compound	symmetry	system	theory	remark	highest zone-center phonon [cm⁻¹]
In₂Sb₂S₃Te₃	R-3m	on the lattice of Bi2Sb2S3Te3	r2SCAN+D3(BJ)	without LO-TO splitting	231
V₂Zr₄CN₅	P3m1	-	PET-OMAD-S (machine-learned potential)	without LO-TO splitting	687